First-principles data

r2SCAN meta-GGA run on fcc Ir(111) / ~15 Å melt-quenched TiN / fcc Ir(111) junction, lowest-energy sample out of 3 small ones, listed bottom-up, close-packed directions aligned, the two leads aligned (remark: a learned potential made the glass) finished: average Bader charge per Ti atom in the interlayer = 1.79 e, average Bader charge per N atom in the interlayer = -1.64 e